{"compound": "reaction Ru(CH3)Cp(CO)2* → Ru(cyclo[CCHCHCHCH])(CH3)(CO)2* + H* on Ru(0001) precovered with 6.3 CH3 per nm²", "system": "surface cell area 1.59 nm²", "method": "rev-vdW-DF2", "remark": "this method missed its lab check on clean surfaces' barriers; the layer rearranges into a higher form than its reference, and a lower one may exist; the search may have missed a lower arrangement of the layer; any barrier to entering the layer is left out", "energy of the transition state relative to the gas-phase reactant [eV]": -0.74}
{"compound": "the reaction Ir(MeCp)(cod)* → Ir(cod)* + (MeCp)* on Ir(111) precovered with 7.4 O per nm²", "system": "1.61 nm² cell, cod: 1,5-cyclooctadiene", "method": "r2SCAN+rVV10//rev-vdW-DF2", "remark": "the same calculation in rev-vdW-DF2 missed its lab check on clean surfaces' barriers; any barrier to entering the layer is left out; DFT didn't follow the whole path", "energy of the transition state relative to the gas-phase reactant [eV]": -0.02}